Simulation summary

SrMg3Hf2Zr2Sb8 (space group C2/m) was studied in PBEsol, where its ΔH_mix relative to Mg2HfZrSb4 (P2/m) and Sr2HfZrSb4 (P2/m) equals 23.50 meV atom⁻¹.